Computed values

Crystal, Space group, Case, Method, Result
In5AlP4As2, Pm, "Hg substituting for Al, 1 in 4", DFT-r2SCAN, computed widest gap near the Fermi level 0.886 eV; computed gap between filled and empty levels 0.000 eV
Ga4NiCa, Pmma, "Au_Ni, 1-in-4 replacement", HISS, density of states within about 0.4 eV of the Fermi level 0.262 states/eV per atom
RhIrBaP2, I-4m2, "neutral V_Ba, periodic cell with 25 atoms", DFT-HSE06, density of states within about 0.4 eV of the Fermi level 0.349 states/eV per atom
CuDySi, P63/mmc, -, DFT-HSE06, computed band gap 0.00 eV